Q: What does LDA give for the Ta-Pt-Al compound TaPtAl (F$\bar{4}$3m, #216) (under uniaxial strain of -3.6% in the [110] direction, other dimensions fixed)?
A: The energy relative to the unstrained cell is 24.25 meV/atom and the uniaxial stress, positive in tension is -12.27 GPa.

In the lab, unstrained Fe0.25Ni0.75 (Pm-3m) shows a saturation moment per atom of 1.22 μB (single crystal, 300 K, atomically ordered, volume magnetization).
Task: estimate the optB88-vdW result for L12 Ni$_{3}$Fe (Pm$\bar{3}$m, #221) (+2.4% (001) biaxial strain).
Answer: net magnetic moment 1.16 μB/atom

Task: estimate the GGA-PBEsol result for Ta6RuCo (Pm-3).
Answer: Poisson's ratio (Hill average) 0.305, longitudinal speed of sound in a polycrystal 4.885 km/s, transverse speed of sound in a polycrystal 2.587 km/s and elastic Debye temperature 339.7 K

Q: What does PET-MAD-S 1.6 (machine-learned potential) give for layered hexagonal MgMoN$_{2}$?
A: The formation energy is -1.10 eV/atom.

Task: estimate the TM result for the calcium tin sulfide CaSn$_{2}$S$_{3}$ (P$\bar{3}$m1, #164).
Answer: volume 24.0 Å³/atom

Q: What does rVV10 give for AlSiS$_{3}$ (P$\bar{3}$1m, #162)?
A: The mean electron effective mass is 0.23 m_e.

Q: What does rSCAN give for Ba$_{2}$AlTaO$_{6}$ (barium aluminum tantalate) (Fm$\bar{3}$m, #225)?
A: The volume is 12.6 Å³/atom.

Task: estimate the HSE06 result for the Ni-Rh-Al compound NiRhAl$_{2}$ (R3m, #160).
Answer: density of states within about 0.2 eV of the Fermi level 0.361 states/eV per atom and mean Fermi velocity 5.630 10⁵ m/s

Q: What does GGA-PBEsol give for HfTi$_{5}$C$_{3}$N$_{3}$ (P4mm, #99)?
A: The bulk modulus is 275 GPa.

Task: estimate the HSE06 result for AgAuAl2Se4 (I-4).
Answer: calculated smallest direct gap 1.683 eV and hole mass (harmonic mean over directions) 0.445 m_e

Q: What does r²SCAN give for HfZrHgIn (I4/mmm) (at 15 GPa)?
A: The density of states within about 0.2 eV of the Fermi level is 0.643 states/eV per atom.

Task: estimate the r²SCAN result for the Ta-Nb-Pt compound TaNb$_{3}$Pt (Cm, #8).
Answer: volume 17.3 Å³/atom